{"formula": "α-cristobalite SiO2(101) surface with 4.9 single silanols/nm²", "case": "etch step (*O)3SiBr + HCl(g) → (*O)2SiBrCl + *OH (HCl breaking the Si-O back bond), 1.63 nm² cell", "xc": "r²SCAN+rVV10", "slab HOMO energy vs. vacuum before the reaction step [eV]": -7.97, "slab LUMO energy vs. vacuum before the reaction step [eV]": -1.59, "change Δp in the outward component of the cell's electric dipole moment from the starting surface to the activated complex [e Å]": -0.12}
{"formula": "OH-terminated amorphous HfO2 (6.7 nm⁻² initially) after OH-to-Br exchange of 6.7 nm⁻²", "case": "1.20 nm² cell", "xc": "HSE06//r²SCAN+rVV10", "remark": "a rebuilt layer, which a real surface needn't reach; one patch of a glass that a learned potential made", "E_VBM − E_vac of the slab [eV]": -8.03, "LUMO level of the slab relative to vacuum [eV]": -3.26}
{"formula": "Si(100)-(2×1), with one H on each dimer atom", "case": "etch step H2O2(g) → H2O (near the surface, with no covalent bond to it) + O (on a further Si and its neighbour Si), with the surface's Si-Si parted (the first reaction of H2O2 near the Si-Si dimer bond of (*Si)2(*SiH)SiH; biaxially strained by +2%), 1.23 nm² cell", "xc": "r²SCAN+rVV10", "remark": "its k-points omit Γ, so the gap may be too wide", "slab HOMO energy vs. vacuum before the reaction step [eV]": -5.44, "slab LUMO energy vs. vacuum before the reaction step [eV]": -3.79}
{"formula": "β-Si3N4(0001) with surface group densities of 6.0 nm⁻² for OH and 6.0 nm⁻² for NH", "case": "etch step (*N)2(*NH)SiF + HCl(g) → (*N)2SiClF···*NH2 (HCl adding across the Si-N back bond (to *NH)), 1.50 nm² cell", "xc": "r²SCAN+rVV10", "remark": "one edge is a state of the slab's back; the surface is metastable, as it has a lower form", "slab HOMO energy vs. vacuum before the reaction step [eV]": -6.56, "slab LUMO energy vs. vacuum before the reaction step [eV]": -1.94}
{"formula": "amorphous Al2O3 with 7.2×10¹⁴ OH/cm²", "case": "inhibitor layer of pyrrole (bound by pyrrole + OH* → C4H4N* + H2O), 1.11 nm² cell, 0.9 molecules per nm²", "xc": "r²SCAN+rVV10", "remark": "one patch of a glass that a learned potential made; sensitive to the site; the slab has a lower form; this layer may not form", "highest occupied state of the slab referenced to the vacuum level [eV]": -5.04, "slab CBM vs. vacuum [eV]": -2.47}